First-principles data

Lu2CdO2Br4 in P-3m1 by hybrid DFT (HSE06) → computed least direct gap 4.45 eV
triclinic InSbS2 in P1, #1 by DFT (r2SCAN) → computed least direct gap 0.68 eV
rhombohedral Sr4MgRe2O12 in R-3m, #166 by hybrid DFT (HSE06) → computed least direct gap 3.26 eV
ZrTiSe4 in P2/c by hybrid DFT (HSE06) → computed least direct gap 0.45 eV